{"compound": "amorphous In-Ga-Zn oxide (In:Ga:Zn = 3:1:2)", "system": "O vacancy with one H 3.6 Å away (charge 0; as H on metal; the missing O was bonded to 3 In and 1 Ga; the metals nearest to the vacant site are Zn at 1.7 Å, Ga at 1.8 Å, In at 2.5 Å, Zn at 2.9 Å and Zn at 3.5 Å)", "method": "HSE06", "remark": "not checked against measurements; a learned potential made the glass", "energy above the average of the two neighbouring charge states (positive values indicate a form that is never stable) [eV]": 2.11}
{"compound": "amorphous-phase Ga2O3", "system": "O vacancy holding one H (charge 0; as H on metal; the missing O was bonded to 3 Ga; nearest metals Ga at 1.6 Å, Ga at 2.0 Å, Ga at 2.1 Å, Ga at 3.3 Å and Ga at 3.4 Å)", "method": "HSE06", "remark": "not checked against measurements; a learned potential made the glass", "energy above the average of the two neighbouring charge states (positive values indicate a form that is never stable) [eV]": 0.98}
{"compound": "amorphous Ga-Zn oxide (Ga:Zn = 1:5)", "system": "O vacancy holding one H (charge 0; as H on metal; the missing O was bonded to 1 Ga and 2 Zn; nearest metals Ga at 1.6 Å, Zn at 2.1 Å, Zn at 2.9 Å, Zn at 3.1 Å and Zn at 3.5 Å)", "method": "HSE06", "remark": "not checked against measurements; a learned potential made the glass", "energy above the average of the two neighbouring charge states (positive values indicate a form that is never stable) [eV]": 0.90}
{"compound": "non-crystalline Ga-Zn oxide of metal composition Ga:Zn = 1:1", "system": "O vacancy holding one H (charge 0; as H on metal; the missing O was bonded to 1 Ga and 2 Zn; nearest metals Zn at 1.6 Å, Ga at 1.9 Å, Zn at 1.9 Å, Ga at 3.3 Å and Ga at 3.4 Å)", "method": "HSE06", "remark": "not checked against measurements; a learned potential made the glass", "energy above the average of the two neighbouring charge states (positive values indicate a form that is never stable) [eV]": 0.65}